Crystal & Functional & Remark & Height of the B atom above the sheet's outer atomic plane (charge +1) [Å] & Bader charge of the B atom (charge +1) [e] & Net spin moment (charge 0) [μB] & Distance from the B atom to its nearest neighbour, Se (charge 0) [Å] & Height of the B atom above the sheet's outer atomic plane (charge 0) [Å] & Bader charge of the B atom (charge 0) [e] \\
\hline
free-standing 2H-MoSe$_{2}$ monolayer with an adsorbed B atom & HSE06 & the same atoms are lower as another defect; such sites, shapes and spins missed their lab check & 0.35 & 0.56 & 1 & 1.96 & 0.12 & 0.59 \\